When Nb3VB7 in Cmcm is calculated with r²SCAN, the incompressibility is 284 GPa.
We ran r²SCAN on Pt9In2Sn in P4/mmm and found that its incompressibility is 220 GPa.
We ran r²SCAN on La5AgIn4 in P4/mmm and found that its incompressibility is 50 GPa.
We ran r2SCAN+rVV10 on LaCuBi2 in P4/nmm and found that its incompressibility is 65 GPa.
We ran r²SCAN on TmZrSb in I4/mmm and found that its incompressibility is 83 GPa.
We ran r²SCAN on NiRh4Pt3 in I4/mmm and found that its incompressibility is 254 GPa.
We ran r²SCAN on Zr4BN2 in Cmcm and found that its incompressibility is 199 GPa.
We ran r²SCAN on Ba2Pd3 in Cmce and found that its incompressibility is 57 GPa.
We ran r2SCAN+rVV10 on Y5SbSe4 in Immm and found that its incompressibility is 81 GPa.
When RbCuPdF5 in Pnma is calculated with r²SCAN, the incompressibility is 37 GPa.
We ran r²SCAN on Ba4Cu2Sc2O9 in Fmmm and found that its incompressibility is 103 GPa.
When orthorhombic LiGaS2 is calculated with r²SCAN, the incompressibility is 47 GPa.
When TiIrCuGa in F-43m is calculated with r²SCAN, the incompressibility is 196 GPa.
When BaP10 in Cmc21 is calculated with r²SCAN, the incompressibility is 30 GPa.
When Ni12Sn3As in P4/mmm is calculated with r²SCAN, the incompressibility is 191 GPa.
When Rh3Pd2B2 in C2/m is calculated with r²SCAN, the incompressibility is 217 GPa.